compound & case & functional & remark & result \\
\hline
amorphous In-Ga-Zn oxide (In:Ga:Zn = 1:2:1) & Zn atom (bonded to 4 O at 1.89 to 2.09 Å), defect-free, quenched sample 7 & LAK on r²SCAN geometries & such values missed their lab check; a learned potential made the glass & ⁶⁷Zn quadrupole coupling constant (C_Q) -27.5 MHz \\
amorphous In-Ga-Zn oxide (In:Ga:Zn = 10:1:1) & Zn atom (neighbours O at 1.94, 1.94, 1.96 and 2.17 Å; nearest metal In at 2.97 Å; 2.18 Å from the defect) at an O vacancy (charge +2; the missing O was bonded to 2 In and 2 Zn; nearest metals Zn at 2.2 Å, In at 2.3 Å, In at 2.5 Å, Zn at 2.5 Å and In at 3.4 Å) & HSE06 on r²SCAN geometries & such values missed their lab check; a learned potential made the glass & ⁶⁷Zn quadrupole coupling constant (C_Q) 33.2 MHz; EFG asymmetry parameter η 0.58 \\